First-principles data

When InGaP2 (Cm, #8) is calculated with r2SCAN, the volume per atom is 23 Å3/atom.

We ran r2SCAN on ZnCu2SnTe3Se (Cm, #8) and found that its computed band gap is 0.0 eV.